First-principles data

Crystal  Symmetry  Case  Functional  Net moment [μB per atom]
HfCrFeAl(110) surface  F-43m, No. 216  4.3 Å film  PBEsol+SOC  0.89